Relaxed structures from a DFT study of an O vacancy near the interface of Al2O3 on As-terminated In0.5Ga0.5As(001)

They can include metastable forms and reference structures, such as a clean host or a free molecule. Learned potentials proposed many of the starting structures, and made any amorphous part.

A periodic cell (Al58As56Ga24H4In24O80), relaxed in r2SCAN:
246
Lattice="11.849 0 0 0 11.7451 0 -0.5169 -0.4714 31.2563" pbc="T T T"
As 0.929 0.755 0.227
As 7.945 2.107 0.153
As 4.16 4.756 0.213
As 8.125 7.766 0.253
As 10.676 4.883 0.402
H 5.266 5.784 0.391
As 0.699 6.545 0.507
As 3.469 9.379 0.644
As 9.616 9.723 0.63
In 11.822 2.79 1.554
In 5.737 2.965 1.648
In 5.797 8.747 1.559
Ga 2.66 11.502 1.608
Ga 8.548 0.019 1.743
Ga 2.646 5.748 1.909
Ga 9.016 5.969 1.859
In 11.705 8.645 1.895
As 4.125 1.335 3.003
As 10.091 1.425 3.097
As 7.4 4.432 3.097
As 4.199 7.221 3.192
As 7.265 10.199 3.206
As 1.435 4.142 3.295
As 1.408 10.167 3.31
As 10.148 7.312 3.515
In 5.666 -0.053 4.638
Ga 8.697 2.857 4.578
Ga 2.862 2.746 4.673
In 5.731 5.733 4.688
Ga 2.819 8.668 4.684
In 11.591 11.65 4.667
In 11.732 5.666 4.777
Ga 8.662 8.774 4.772
As 1.433 1.318 6.124
As 7.333 1.386 6.079
As 4.141 10.178 6.145
As 4.182 4.223 6.162
As 10.034 4.251 6.158
As 1.466 7.207 6.168
As 7.296 7.247 6.161
As 10.048 10.206 6.202
Ga 8.678 -0.065 7.605
In 11.686 2.797 7.601
Ga 2.806 5.72 7.602
Ga 8.683 5.772 7.603
In 5.728 8.721 7.65
In 11.676 8.679 7.618
Ga 2.769 11.608 7.626
In 5.774 2.791 7.652
As 4.152 1.321 9.101
As 10.07 1.35 9.069
As 1.42 4.287 9.069
As 7.338 4.312 9.099
As 4.141 7.193 9.069
As 10.051 7.222 9.084
As 1.418 10.146 9.101
As 7.342 10.203 9.088
Ga 2.786 2.82 10.532
Ga 8.73 2.837 10.52
In 11.631 5.72 10.545
Ga 2.775 8.633 10.542
In 5.76 -0.117 10.61
In 11.659 -0.119 10.552
In 5.709 5.752 10.583
Ga 8.699 8.725 10.557
As 1.391 1.398 11.99
As 7.374 1.424 12.019
As 10.082 4.223 12.047
As 1.37 7.183 12.003
As 7.313 7.243 12.009
As 4.184 10.062 11.99
As 10.083 10.177 12.045
As 4.13 4.253 12.059
Ga 2.795 -0.146 13.3
Ga 8.665 5.725 13.404
Ga 8.765 -0.005 13.481
Ga 2.676 5.684 13.483
In -0.183 8.665 13.511
In -0.162 2.804 13.604
In 5.801 2.855 13.561
In 5.756 8.655 13.599
As 4.142 1.255 14.785
As 1.432 10.263 14.816
As 4.011 7.128 14.932
As 9.976 7.15 14.875
As 7.419 10.286 14.889
As 10.13 1.353 15.144
As 1.391 4.261 15.141
As 7.326 4.434 15.056
Ga 8.787 8.792 16.314
Ga 2.855 8.872 16.274
In 5.63 -0.191 16.368
Ga 2.787 2.532 16.407
Ga 8.702 2.941 16.469
In 11.528 5.794 16.491
In -0.086 -0.222 16.615
In 5.521 5.732 16.576
As 0.761 7.986 17.502
As 6.591 7.981 17.511
H 8.426 0.335 17.733
As 4.565 3.526 17.745
As 2.125 0.59 17.782
As 7.321 1.375 17.765
As 10.645 9.475 17.926
As 4.677 9.611 17.864
As 9.989 4.518 18.251
H 1.087 7.7 18.955
Al 3.011 3.959 19.43
O 9.61 -0.234 19.743
O 1.41 4.674 19.746
O 6.889 5.9 19.817
Al -0.161 3.756 19.859
Al 6.929 7.849 19.906
O 0.001 1.968 19.961
Al 8.641 5.715 19.99
Al 1.579 1.065 20.08
Al 7.464 1.755 20.194
O 6.948 9.621 20.186
O 4.521 0.361 20.317
O 8.78 7.492 20.407
Al 10.404 1.064 20.496
O 9.134 2.347 20.517
O 3.825 5.174 20.547
Al 8.337 10.677 20.517
O 2.749 2.505 20.627
Al 5.628 10.826 20.615
O 6.096 2.807 20.701
Al 4.497 1.974 20.763
O 7.128 0.175 20.945
Al 5.482 5.752 20.864
Al 2.139 5.853 21.032
O 5.463 7.52 21.075
O 1.151 -0.108 21.289
O 2.645 7.528 21.41
O 11.15 3.871 21.589
O 8.738 4.969 21.625
O 0.393 6.402 21.587
Al 9.852 8.252 21.668
O -0.298 8.902 21.849
O 9.137 9.882 21.882
Al 9.332 3.329 22.017
Al 4.161 8.312 22.014
O 4.735 10.035 22.006
O 10.506 0.76 22.277
O 6.232 5.144 22.399
Al 1.089 7.858 22.389
Al 0.66 10.411 22.376
O 4.412 2.669 22.489
Al 6.176 3.345 22.455
O 1.997 4.782 22.497
O 7.792 2.558 22.641
Al 0.192 5.002 22.618
Al 2.73 3.224 22.758
Al 7.908 5.909 22.947
O 9.309 7.161 22.995
O 1.935 9.398 23.043
Al 9.74 10.876 23.215
Al 11.423 1.868 23.329
O 1.253 2.446 23.306
Al 4.791 10.98 23.565
O 5.885 0.738 23.736
O 10.1 3.013 23.674
O 4.127 7.698 23.722
O 11.414 10.747 23.821
O 8.47 0.044 24.007
Al 7.449 1.498 24.025
O 3.534 0.521 24.118
O 1.259 7.278 24.083
O 7.11 7.113 24.199
O 6.113 3.133 24.292
O -0.394 5.172 24.308
O 8.294 4.857 24.419
O 6.134 10.009 24.353
Al 4.655 1.934 24.459
O 9.069 9.459 24.53
O 3.246 3.308 24.626
Al 8.825 7.736 24.618
Al 2.598 8.552 24.558
Al 5.428 7.157 24.786
O 3.767 9.965 24.834
Al 9.962 4.312 24.89
Al 7.712 10.458 24.942
O -0.017 1.415 25.005
Al 1.538 2.4 25.206
Al 6.709 4.508 25.194
O 5.189 5.452 25.325
Al 0.851 6.051 25.312
Al -0.128 -0.268 25.398
Al 3.019 -0.299 25.662
O 7.865 1.657 25.817
Al 3.641 4.613 25.826
O 2.517 5.903 25.939
O 1.353 10.753 25.943
O 9.581 6.966 25.952
Al 5.318 9.836 25.966
O 0.995 3.706 26.23
O 2.469 1.31 26.278
O 4.973 1.965 26.283
O 5.324 8.081 26.311
O 2.241 8.445 26.318
O 9.875 3.458 26.432
O 10.325 0.07 26.488
Al 9.489 1.676 26.574
O 7.106 10.244 26.579
O 6.869 3.974 26.839
O 0.321 6.696 26.884
O 4.411 11.095 26.863
Al 6.576 2.173 26.993
Al 10.614 7.533 27.229
O 11.144 9.245 27.251
Al 1.136 9.558 27.336
Al 3.518 2.033 27.527
O 3.531 3.853 27.465
Al 2.147 6.988 27.465
Al 1.092 3.645 27.973
Al 5.192 7.614 28.045
Al 10.609 10.816 27.979
Al 7.691 10.007 28.237
O 9.204 1.992 28.329
Al 9.666 3.737 28.265
O 3.821 6.522 28.263
Al 6.758 4.853 28.364
O 6.577 6.583 28.424
O 8.415 8.462 28.368
O 0.446 11.126 28.38
O 1.858 2.125 28.611
Al 4.73 11.182 28.627
O 11.334 4.077 28.676
O 1.671 5.262 28.714
O 1.761 8.441 28.657
O 9.024 11.136 28.686
O 8.471 4.948 28.765
O 10.364 6.752 28.827
O 4.682 9.153 28.78
O 4.485 1.315 28.878
Al 3.588 4.886 28.988
O 6.522 11.145 28.991
Al 7.895 0.812 29.106
Al 8.458 6.865 29.099
O 5.465 4.05 29.229
O 2.958 11.034 29.168
Al 1.539 0.457 29.343
Al -0.097 5.701 29.377
Al 5.764 2.304 29.608
Al 3.038 9.271 29.588
H 9.525 9.46 30.458

A periodic cell (Al58As56Ga24H4In24O80, charge +1, net moment 1 μB), relaxed in r2SCAN:
246
Lattice="11.849 0 0 0 11.7451 0 -0.5169 -0.4714 31.2563" pbc="T T T"
As 4.119 4.543 0.102
As 0.986 0.671 0.219
As 8.151 7.646 0.267
As 10.639 4.726 0.365
H 5.26 5.51 0.375
As 0.704 6.349 0.477
As 3.523 9.314 0.579
As 9.681 9.531 0.708
In -0.025 2.659 1.533
In 5.817 8.596 1.516
Ga 2.704 11.393 1.608
In 5.978 2.615 1.774
Ga 2.636 5.532 1.9
Ga 9.04 5.818 1.874
In -0.032 8.439 1.905
Ga 8.819 11.239 2.283
As 4.156 1.187 3.048
As 4.196 7.061 3.133
As 10.102 1.325 3.166
As 7.434 4.319 3.165
As 1.411 3.979 3.319
As 1.437 10.051 3.302
As 7.183 9.901 3.398
As 10.175 7.179 3.52
Ga 2.881 2.626 4.703
Ga 8.693 2.754 4.679
In 5.714 5.615 4.699
Ga 2.832 8.525 4.669
In 11.637 11.504 4.725
In 5.66 11.566 4.742
In 11.743 5.543 4.809
Ga 8.693 8.547 4.894
As 7.342 1.265 6.137
As 1.458 1.199 6.158
As 4.185 4.109 6.187
As 10.062 4.136 6.213
As 1.48 7.091 6.179
As 7.282 7.068 6.234
As 4.127 10.022 6.18
As 10.064 10.071 6.24
In 11.711 2.68 7.647
Ga 2.813 5.615 7.631
In 5.774 2.685 7.695
Ga 8.692 5.633 7.672
In 5.739 8.602 7.696
In 11.701 8.557 7.66
Ga 2.776 11.476 7.667
Ga 8.699 11.557 7.651
As 4.152 1.209 9.126
As 10.081 1.243 9.099
As 1.43 4.19 9.096
As 7.337 4.194 9.147
As 4.141 7.086 9.102
As 10.058 7.116 9.115
As 1.422 10.037 9.141
As 7.346 10.099 9.117
Ga 2.794 2.725 10.559
Ga 8.74 2.733 10.558
In 11.642 5.624 10.582
In 5.713 5.659 10.621
Ga 2.785 8.534 10.582
Ga 8.708 8.631 10.588
In 5.769 11.533 10.644
In 11.669 11.53 10.589
As 1.393 1.317 12.012
As 7.375 1.338 12.046
As 1.373 7.097 12.034
As 7.312 7.164 12.03
As 4.188 9.976 12.022
As 10.084 4.134 12.073
As 4.129 4.165 12.082
As 10.08 10.095 12.067
Ga 2.8 11.527 13.324
Ga 8.669 5.653 13.42
Ga 8.772 -0.076 13.505
Ga 2.682 5.601 13.51
In -0.177 8.597 13.53
In -0.154 2.726 13.632
In 5.807 2.783 13.584
In 5.763 8.577 13.634
As 4.138 1.198 14.802
As 1.423 10.207 14.832
As 9.971 7.095 14.879
As 7.419 10.228 14.905
As 4.009 7.051 14.956
As 7.32 4.378 15.067
As 10.129 1.291 15.168
As 1.39 4.196 15.165
Ga 8.788 8.738 16.323
Ga 2.851 8.816 16.274
In 5.628 -0.242 16.379
Ga 2.778 2.465 16.428
Ga 8.7 2.897 16.477
In 11.528 5.753 16.491
In 5.534 5.679 16.608
In -0.089 11.469 16.644
As 0.758 7.938 17.511
As 6.58 7.957 17.504
H 8.414 0.302 17.751
As 2.123 0.538 17.81
As 7.31 1.342 17.769
As 4.549 3.47 17.78
As 10.639 9.42 17.941
As 4.649 9.571 17.858
As 9.956 4.526 18.241
H 1.082 7.644 18.963
Al 2.987 4.018 19.416
O 9.626 -0.206 19.723
O 1.388 4.729 19.718
Al -0.178 3.8 19.838
O 6.873 5.946 19.812
O -0.002 2.014 19.945
Al 6.919 7.904 19.897
Al 8.623 5.762 19.974
Al 1.567 1.105 20.081
Al 7.467 1.796 20.186
O 6.94 9.683 20.154
O 4.549 0.429 20.287
O 8.764 7.538 20.403
Al 10.403 1.101 20.475
O 9.136 2.386 20.496
O 3.807 5.239 20.516
Al 8.343 10.72 20.499
O 2.724 2.565 20.64
Al 5.645 10.897 20.625
Al 4.508 2.058 20.682
O 6.116 2.876 20.67
Al 5.464 5.817 20.853
O 7.15 0.223 20.962
Al 2.117 5.922 21.002
O 5.452 7.584 21.063
O 1.144 -0.047 21.304
O 2.633 7.59 21.397
O 11.138 3.929 21.564
O 8.73 5.025 21.612
O 0.373 6.471 21.561
Al 9.85 8.298 21.655
O -0.307 8.966 21.852
O 9.125 9.923 21.872
Al 9.328 3.385 21.985
Al 4.149 8.381 21.992
O 4.733 10.102 21.997
O 10.495 0.798 22.257
O 4.413 2.738 22.441
Al 6.174 3.416 22.421
O 6.223 5.214 22.386
Al 1.079 7.917 22.378
Al 0.65 10.47 22.38
O 1.974 4.836 22.455
O 7.786 2.622 22.61
Al 0.174 5.069 22.589
Al 2.704 3.262 22.653
Al 7.905 5.973 22.93
O 9.315 7.213 22.991
O 1.93 9.458 23.033
Al 9.734 10.92 23.199
Al 11.411 1.916 23.296
O 1.238 2.499 23.262
Al 4.781 11.053 23.549
O 10.086 3.06 23.642
O 5.868 0.812 23.69
O 4.123 7.776 23.706
O 11.405 10.812 23.824
O 8.465 0.094 23.987
Al 7.444 1.54 23.964
O 3.517 0.599 24.078
O 1.252 7.328 24.066
O 7.109 7.184 24.18
O 6.1 3.209 24.259
O 11.431 5.238 24.28
Al 4.629 2.024 24.374
O 8.291 4.925 24.413
O 6.128 10.1 24.358
Al 2.596 8.618 24.532
O 9.066 9.52 24.523
O 3.226 3.39 24.563
Al 8.823 7.797 24.608
Al 5.429 7.237 24.764
O 3.758 10.052 24.831
Al 9.956 4.353 24.855
Al 7.713 10.519 24.942
O -0.035 1.502 24.986
Al 1.528 2.497 25.147
Al 6.702 4.573 25.171
O 5.195 5.529 25.315
Al 0.849 6.085 25.296
Al -0.141 -0.176 25.388
Al 3.007 -0.199 25.63
O 7.848 1.718 25.756
Al 3.626 4.695 25.757
O 2.53 6.007 25.907
O 1.347 10.855 25.929
O 9.553 7.068 25.98
Al 5.302 9.93 25.962
O 2.446 1.411 26.24
O 4.934 2.054 26.214
O 0.984 3.825 26.165
O 5.319 8.172 26.28
O 2.223 8.545 26.282
O 9.866 3.511 26.405
O 10.318 0.151 26.499
Al 9.455 1.741 26.541
O 7.111 10.325 26.589
O 6.855 4.006 26.826
O 4.413 11.22 26.85
Al 6.536 2.226 26.874
O 0.33 6.775 26.866
Al 10.635 7.619 27.214
O 11.152 9.333 27.257
Al 1.139 9.66 27.308
O 3.462 3.946 27.399
Al 2.161 7.108 27.416
Al 3.512 2.138 27.468
Al 1.117 3.732 27.913
Al 5.213 7.72 28.01
Al 10.627 10.903 27.991
Al 9.656 3.811 28.231
O 3.815 6.659 28.23
Al 7.705 10.112 28.244
O 9.099 2.083 28.285
Al 6.757 4.961 28.312
O 6.61 6.695 28.359
O 0.473 11.221 28.365
O 8.419 8.579 28.453
Al 4.772 -0.39 28.604
O 1.865 2.206 28.589
O 11.339 4.147 28.619
O 1.802 8.578 28.626
O 8.473 5.042 28.709
O 1.672 5.36 28.671
O 4.743 9.278 28.74
O 9.054 11.221 28.736
O 4.579 1.522 28.81
O 10.382 6.836 28.818
Al 3.571 5.016 28.911
O 6.557 11.303 28.986
O 5.356 4.3 29.106
Al 8.466 6.939 29.06
Al 7.906 0.88 29.166
O 3.036 11.18 29.202
Al 1.564 0.543 29.332
Al -0.075 5.769 29.308
Al 3.102 9.385 29.549
Al 5.33 2.703 29.94
H 9.377 9.61 30.584
As 7.365 2.188 31.12

A periodic cell (Al58As56Ga24H4In24O80, charge +1, net moment 1 μB), relaxed in r2SCAN:
246
Lattice="11.849 0 0 0 11.7451 0 -0.5169 -0.4714 31.2563" pbc="T T T"
As 7.882 2.191 0.072
As 0.97 0.751 0.257
As 8.143 7.767 0.262
As 10.932 5.064 0.464
H 5.599 5.923 0.528
As 0.923 6.792 0.519
As 3.519 9.371 0.621
As 9.659 9.727 0.611
As 4.568 4.82 0.7
In 0.108 2.84 1.549
In 5.864 8.822 1.56
Ga 2.724 11.488 1.615
Ga 8.619 0.09 1.706
In 5.981 2.814 1.922
Ga 9.099 6.045 1.852
Ga 2.679 5.937 2.024
In 11.739 8.736 1.983
As 4.184 1.289 3.077
As 10.187 1.483 3.075
As 7.591 4.459 3.184
As 7.364 10.25 3.197
As 1.553 4.186 3.301
As 4.353 7.281 3.253
As 1.498 10.211 3.362
As 10.22 7.33 3.552
In 11.667 -0.035 4.685
Ga 2.953 2.768 4.713
Ga 8.843 2.872 4.652
In 5.86 5.748 4.743
Ga 2.894 8.7 4.745
In 5.758 11.672 4.698
In -0.031 5.678 4.804
Ga 8.733 8.812 4.789
As 7.419 1.407 6.1
As 1.507 1.358 6.154
As 4.273 4.248 6.183
As 10.147 4.274 6.219
As 1.538 7.226 6.193
As 7.39 7.287 6.199
As 4.225 10.185 6.201
As 10.126 10.245 6.206
Ga 8.75 -0.046 7.63
Ga 2.882 5.739 7.628
Ga 8.767 5.798 7.64
In -0.109 8.708 7.636
Ga 2.839 -0.112 7.655
In -0.074 2.814 7.667
In 5.854 2.804 7.68
In 5.804 8.726 7.706
As 4.22 1.343 9.121
As 10.133 1.366 9.096
As 1.5 4.316 9.103
As 7.407 4.335 9.117
As 4.204 7.204 9.1
As 10.123 7.252 9.108
As 1.48 10.17 9.116
As 7.414 10.228 9.113
Ga 8.786 2.853 10.543
In -0.136 -0.11 10.578
In 5.817 -0.104 10.634
Ga 2.85 2.836 10.56
In -0.159 5.738 10.571
In 5.767 5.758 10.611
Ga 2.828 8.649 10.561
Ga 8.759 8.746 10.584
As 1.44 1.415 12.002
As 7.423 1.442 12.035
As 1.42 7.206 12.019
As 7.364 7.262 12.02
As 4.235 10.075 12.004
As 10.13 4.242 12.062
As 4.181 4.268 12.082
As 10.134 10.193 12.068
Ga 2.833 -0.138 13.308
Ga 8.704 5.74 13.419
Ga 8.805 0.008 13.497
Ga 2.715 5.698 13.496
In -0.142 8.672 13.533
In -0.126 2.81 13.615
In 5.84 2.861 13.58
In 5.798 8.659 13.616
As 4.169 1.265 14.789
As 1.469 10.276 14.825
As 4.044 7.139 14.942
As 10.01 7.164 14.89
As 7.456 10.295 14.898
As 1.419 4.276 15.145
As 7.353 4.45 15.061
As 10.159 1.366 15.154
Ga 8.822 8.806 16.33
Ga 2.878 8.876 16.282
In 5.652 -0.187 16.362
Ga 2.8 2.54 16.399
Ga 8.721 2.955 16.47
In 11.552 5.798 16.503
In -0.067 -0.219 16.616
In 5.54 5.731 16.587
As 0.792 7.987 17.509
As 6.612 7.986 17.501
H 8.431 0.35 17.732
As 7.323 1.388 17.743
As 2.138 0.604 17.782
As 4.566 3.522 17.755
As 10.681 9.48 17.944
As 4.702 9.621 17.866
As 9.973 4.519 18.231
H 1.129 7.708 18.96
Al 2.973 3.939 19.411
O 9.56 -0.279 19.727
O 1.368 4.646 19.721
Al -0.202 3.724 19.835
O 6.849 5.871 19.794
O -0.048 1.935 19.939
Al 6.892 7.823 19.895
Al 8.602 5.692 19.968
Al 1.536 1.043 20.069
Al 7.412 1.736 20.17
O 6.899 9.587 20.194
O 4.452 0.339 20.313
O 8.736 7.463 20.401
Al 10.354 1.025 20.467
O 9.089 2.314 20.489
O 3.778 5.149 20.538
Al 8.278 10.651 20.509
Al 5.562 10.794 20.574
Al 4.452 1.952 20.748
O 2.694 2.497 20.652
O 6.044 2.791 20.682
Al 5.44 5.721 20.839
O 7.066 0.153 20.906
Al 2.087 5.828 21.008
O 5.417 7.486 21.05
O 1.096 -0.127 21.274
O 2.593 7.503 21.389
O 11.103 3.842 21.562
O 8.695 4.945 21.603
O 0.334 6.379 21.557
Al 9.8 8.225 21.659
O -0.356 8.882 21.831
O 9.075 9.85 21.876
Al 9.28 3.301 21.98
Al 4.118 8.28 21.98
O 4.678 10.002 21.98
O 10.447 0.714 22.251
Al 6.131 3.33 22.432
O 6.193 5.126 22.381
Al 1.031 7.834 22.355
Al 0.597 10.391 22.352
O 4.364 2.645 22.48
O 1.934 4.755 22.47
O 7.739 2.523 22.609
Al 0.135 4.98 22.59
Al 2.659 3.184 22.681
Al 7.87 5.889 22.926
O 9.274 7.132 22.993
O 1.872 9.378 23.013
Al 9.683 10.845 23.198
Al 11.365 1.833 23.289
O 1.193 2.411 23.277
Al 4.729 10.944 23.539
O 10.041 2.974 23.628
O 5.813 0.7 23.683
O 4.08 7.68 23.698
O 11.357 10.722 23.809
O 8.407 0.001 23.992
Al 7.373 1.448 23.973
O 1.208 7.242 24.048
O 3.465 0.493 24.078
O 7.074 7.084 24.201
O 6.063 3.107 24.265
O 11.409 5.122 24.295
Al 4.582 1.915 24.386
O 8.254 4.829 24.394
O 6.061 9.966 24.352
Al 2.544 8.538 24.497
O 9.016 9.423 24.536
O 3.167 3.3 24.588
Al 8.796 7.696 24.625
Al 9.908 4.253 24.848
Al 5.385 7.138 24.763
O 3.701 9.946 24.819
Al 7.644 10.409 24.93
O -0.101 1.411 24.983
Al 1.474 2.394 25.167
Al 6.664 4.491 25.16
O 5.144 5.428 25.282
Al 0.801 6.021 25.284
Al -0.202 -0.267 25.373
Al 2.957 -0.307 25.629
O 7.738 1.577 25.775
Al 3.597 4.607 25.762
O 2.472 5.901 25.923
O 9.561 6.929 25.963
Al 5.24 9.787 25.97
O 1.275 10.787 25.95
O 2.406 1.306 26.234
O 4.885 1.939 26.218
O 0.933 3.666 26.25
O 2.135 8.497 26.238
O 5.24 8.015 26.32
O 9.774 3.352 26.367
O 10.251 0.02 26.485
Al 9.353 1.579 26.508
O 7.034 10.193 26.571
O 6.847 3.931 26.799
O 4.346 11.079 26.848
Al 6.464 2.166 26.923
O 0.312 6.667 26.878
Al 10.6 7.453 27.254
O 11.07 9.192 27.289
Al 1.051 9.6 27.321
O 3.579 3.869 27.42
Al 2.075 7.116 27.356
Al 3.452 2.042 27.468
Al 0.868 3.49 27.983
Al 10.533 10.768 27.981
Al 5.095 7.504 28.059
O 8.956 1.913 28.249
Al 9.486 3.641 28.153
Al 7.584 9.919 28.227
O 3.588 6.527 28.284
Al 6.676 4.607 28.45
O 8.171 8.326 28.375
O 0.366 11.111 28.393
O 6.348 6.343 28.524
O 1.794 2.06 28.569
O 1.731 8.508 28.603
Al 4.684 11.251 28.595
O 11.12 3.897 28.658
O 4.652 9.086 28.749
O 8.943 11.031 28.7
O 4.494 1.381 28.805
O 8.408 4.887 28.751
O 10.286 6.666 28.841
Al 3.208 4.887 28.85
O 1.444 4.979 28.884
O 6.456 11.131 28.972
Al 7.799 0.692 29.143
Al 8.357 6.748 29.101
O 2.951 11.051 29.171
Al 1.499 0.421 29.336
Al -0.351 5.468 29.541
Al 3.035 9.271 29.552
Al 5.455 2.628 29.698
O 4.027 3.904 30.106
H 9.639 9.381 30.449

A periodic cell (Al58As56Ga24H4In24O80), relaxed in HSE06:
246
Lattice="11.849 0 0 0 11.7451 0 -0.5169 -0.4714 31.2563" pbc="T T T"
As 0.917 0.747 0.225
As 7.946 2.103 0.157
As 4.171 4.758 0.208
As 8.12 7.765 0.265
As 10.679 4.876 0.396
H 5.274 5.79 0.388
As 0.686 6.539 0.501
As 3.454 9.361 0.646
As 9.605 9.71 0.636
In -0.024 2.787 1.549
In 5.731 2.959 1.641
In 5.789 8.75 1.553
Ga 2.659 11.5 1.6
Ga 8.546 0.016 1.741
Ga 2.644 5.752 1.896
Ga 9.013 5.958 1.856
In 11.7 8.64 1.886
As 4.125 1.333 2.998
As 10.094 1.423 3.09
As 7.391 4.423 3.09
As 4.201 7.221 3.183
As 7.255 10.199 3.199
As 1.428 4.146 3.285
As 1.4 10.163 3.299
As 10.149 7.307 3.506
In 5.662 -0.055 4.635
Ga 8.694 2.854 4.574
Ga 2.856 2.746 4.666
In 5.728 5.732 4.679
Ga 2.814 8.666 4.677
In 11.589 11.646 4.659
In 11.73 5.667 4.771
Ga 8.657 8.771 4.763
As 1.422 1.317 6.118
As 7.325 1.384 6.076
As 4.139 10.178 6.14
As 4.181 4.224 6.155
As 10.036 4.251 6.153
As 1.456 7.208 6.165
As 7.288 7.244 6.154
As 10.048 10.205 6.195
Ga 8.674 -0.067 7.601
In 5.769 2.792 7.645
In 11.681 2.797 7.597
Ga 2.801 5.72 7.599
Ga 8.68 5.772 7.6
In 5.723 8.72 7.642
In 11.67 8.68 7.614
Ga 2.764 11.609 7.623
As 4.151 1.324 9.098
As 10.07 1.351 9.067
As 1.41 4.287 9.066
As 7.329 4.311 9.095
As 4.14 7.195 9.066
As 10.051 7.224 9.082
As 1.407 10.147 9.098
As 7.334 10.201 9.084
Ga 2.781 2.823 10.532
Ga 8.723 2.837 10.519
In 11.628 5.723 10.543
Ga 2.77 8.636 10.54
In 5.756 -0.116 10.603
In 11.654 -0.117 10.552
In 5.704 5.753 10.58
Ga 8.695 8.726 10.557
As 1.381 1.401 11.991
As 7.364 1.422 12.019
As 10.08 4.227 12.044
As 1.362 7.185 12.004
As 7.302 7.244 12.008
As 4.185 10.066 11.988
As 10.081 10.178 12.046
As 4.13 4.257 12.06
Ga 2.794 -0.14 13.3
Ga 8.656 5.725 13.404
Ga 8.759 -0.005 13.484
Ga 2.673 5.689 13.486
In -0.187 8.667 13.511
In -0.17 2.808 13.601
In 5.794 2.854 13.56
In 5.749 8.657 13.596
As 4.138 1.262 14.791
As 1.428 10.263 14.814
As 4.011 7.137 14.936
As 9.972 7.152 14.874
As 7.403 10.286 14.892
As 10.128 1.358 15.144
As 1.377 4.267 15.141
As 7.314 4.434 15.057
Ga 8.78 8.794 16.308
Ga 2.85 8.88 16.28
In 5.621 -0.184 16.371
Ga 2.775 2.542 16.409
Ga 8.699 2.948 16.474
In 11.52 5.802 16.493
In -0.084 -0.214 16.602
In 5.511 5.735 16.575
As 0.74 8 17.489
As 6.577 7.985 17.51
H 8.427 0.337 17.73
As 4.567 3.525 17.745
As 2.127 0.583 17.778
As 7.318 1.373 17.764
As 10.641 9.49 17.905
As 4.684 9.614 17.864
As 9.992 4.517 18.256
H 1.062 7.713 18.941
Al 3.011 3.948 19.441
O 9.595 -0.229 19.748
O 1.412 4.662 19.757
O 6.887 5.902 19.825
Al -0.161 3.746 19.87
Al 6.921 7.846 19.908
O -0.006 1.959 19.965
Al 8.638 5.716 20
Al 1.568 1.049 20.081
Al 7.459 1.745 20.195
O 6.942 9.616 20.195
O 4.512 0.347 20.326
O 8.777 7.492 20.41
Al 10.395 1.061 20.504
O 9.125 2.345 20.522
Al 8.328 10.676 20.52
O 2.749 2.492 20.636
O 3.825 5.165 20.554
Al 5.621 10.816 20.62
O 6.088 2.791 20.707
Al 4.494 1.956 20.773
O 7.116 0.167 20.943
Al 5.48 5.748 20.869
Al 2.14 5.84 21.044
O 5.456 7.513 21.081
O 1.128 -0.125 21.284
O 2.642 7.517 21.416
O 11.151 3.86 21.598
O 8.737 4.964 21.631
O 0.399 6.383 21.597
Al 9.835 8.251 21.677
O -0.311 8.882 21.856
O 9.136 9.886 21.883
Al 9.326 3.323 22.022
Al 4.155 8.305 22.019
O 4.729 10.028 22.013
O 10.497 0.761 22.283
O 6.231 5.131 22.399
Al 1.084 7.845 22.39
Al 0.64 10.396 22.373
O 4.41 2.656 22.495
Al 6.172 3.333 22.457
O 2.001 4.768 22.505
O 7.788 2.55 22.647
Al 0.199 4.985 22.628
Al 2.73 3.211 22.759
Al 7.902 5.896 22.954
O 9.283 7.161 22.996
O 1.918 9.388 23.04
Al 9.726 10.874 23.224
Al 11.421 1.868 23.325
O 1.251 2.445 23.307
Al 4.783 10.973 23.573
O 5.88 0.73 23.749
O 10.097 3.009 23.675
O 4.119 7.696 23.726
O 11.401 10.742 23.822
O 8.458 0.04 24.017
Al 7.439 1.497 24.034
O 3.534 0.513 24.123
O 1.255 7.27 24.083
O 7.096 7.092 24.212
O 6.111 3.124 24.294
O -0.395 5.163 24.316
O 8.291 4.851 24.425
O 6.118 10.001 24.36
Al 4.65 1.925 24.467
O 9.044 9.455 24.522
O 3.242 3.298 24.627
Al 8.806 7.732 24.62
Al 2.586 8.548 24.554
Al 5.413 7.147 24.791
O 3.754 9.959 24.836
Al 9.959 4.301 24.892
Al 7.694 10.454 24.942
O -0.011 1.409 24.994
Al 1.539 2.392 25.204
Al 6.697 4.508 25.191
O 5.172 5.442 25.322
Al 0.842 6.056 25.317
Al -0.131 -0.266 25.396
Al 3.015 -0.305 25.665
O 7.857 1.652 25.826
Al 3.623 4.603 25.829
O 2.505 5.898 25.945
O 1.346 10.752 25.946
O 9.579 6.983 25.951
Al 5.305 9.825 25.97
O 1 3.691 26.234
O 2.469 1.303 26.278
O 4.967 1.967 26.288
O 5.311 8.071 26.315
O 2.221 8.441 26.309
O 9.867 3.451 26.435
O 10.333 0.082 26.494
Al 9.476 1.676 26.583
O 7.095 10.229 26.578
O 6.86 3.979 26.836
O 0.314 6.695 26.892
O 4.404 11.085 26.862
Al 6.568 2.18 26.995
Al 10.606 7.536 27.233
O 11.136 9.247 27.256
Al 1.126 9.557 27.336
Al 3.512 2.03 27.528
O 3.521 3.849 27.468
Al 2.142 6.994 27.46
Al 1.092 3.636 27.973
Al 5.182 7.607 28.05
Al 10.61 10.821 27.978
Al 7.685 10.004 28.233
O 9.191 1.994 28.333
Al 9.658 3.736 28.269
O 3.807 6.52 28.267
Al 6.751 4.851 28.364
O 6.565 6.579 28.434
O 8.402 8.46 28.38
O 0.445 11.118 28.383
O 1.856 2.116 28.611
O 1.764 8.445 28.648
Al 4.727 11.181 28.622
O 11.328 4.072 28.669
O 1.662 5.247 28.721
O 9.019 11.135 28.674
O 8.461 4.947 28.764
O 10.353 6.748 28.824
O 4.681 9.149 28.781
O 4.483 1.309 28.875
Al 3.57 4.884 28.987
O 6.52 11.146 28.984
Al 7.887 0.806 29.105
Al 8.447 6.864 29.104
O 5.465 4.04 29.226
O 2.962 11.032 29.175
Al 1.54 0.45 29.346
Al -0.106 5.694 29.367
Al 5.758 2.299 29.603
Al 3.038 9.27 29.587
H 9.499 9.458 30.462
